At the DFT (PBE) level, HfZrGe2O8 in Cm shows a CBM effective mass of 0.55 mₑ. At the DFT (r2SCAN) level, Li4Ti2SiGeO10 in P-4m2 shows a CBM effective mass of 2.46 mₑ.